Calculated properties

Crystal & Symmetry & Theory & Result \\
\hline
V₂Pd & Fd3̄m, No. 227 & MEAM (force field) & shear modulus (VRH average) 92.38 GPa; isotropic Young's modulus in the Voigt–Reuss–Hill (VRH) scheme 237.9 GPa; Poisson's ratio (Voigt–Reuss–Hill average) 0.287; longitudinal wave velocity of the polycrystalline aggregate 6.117 km/s; polycrystalline shear wave velocity 3.341 km/s; Debye temperature ΘD from the average sound velocity 461.0 K \\
MgHgF₄ & P4/mmm, No. 123 & HSE06 hybrid DFT & photon energy at which the absorption coefficient reaches 10 μm⁻¹ 5.837 eV; reflectance R at λ = 589 nm 4.355 %; n(589 nm) 1.527; 589 nm extinction coefficient 0.000; n(193 nm) 1.768; 193 nm extinction coefficient 0.288 \\